{"compound": "C₁₃H₁₁N₃O₇", "space_group": "P2₁, monoclinic", "method": "r2SCAN+rVV10 shifted to the HSE06 gap", "static index of refraction (electronic only)": 1.80, "ion-clamped dielectric constant": 3.24, "refractive index at 589 nm": 1.86, "birefringence in the long-wavelength limit": 0.310, "birefringence value (Δn) at λ = 589 nm": 0.349, "threshold energy for direct absorption of 1 per micrometer [eV]": 2.98}